DFT results

## Rh cluster with 3 atoms on θ-TaN(0001), the next N sites being fully occupied by NH, lowest-energy flat-lying configuration
DFT (PBEsol) results
remark: an idealized termination
Bader net charge on the supported cluster (positive = electron-deficient): 0.44 e
metal–support adhesion energy of the whole cluster, with the free cluster held in its adsorbed shape (positive if bound): 5.85 eV